Computed values

We ran Boltzmann equation in PET-MAD, on a structure that the potential relaxed and DFT didn't on CsMgH3 [P63/mmc] (temperature: 300) and found that its ratio of the best direction's lattice thermal conductivity to the worst's at 300 K by the Boltzmann equation in a learned potential is 20.89, its mean width of the phonons, as a share of their frequency, at 300 K by the Boltzmann equation in a learned potential is 4.60 %, its share of the lattice thermal conductivity that is tunnelling between modes at 300 K by the Boltzmann equation in a learned potential is 2.00 %, its share of the heat-carrying phonons' scattering that is by four-phonon collisions at 300 K by the Boltzmann equation in a learned potential is 11.0 % and its free path beyond which half of the heat is carried at 300 K by the Boltzmann equation in a learned potential is 22.7 nm.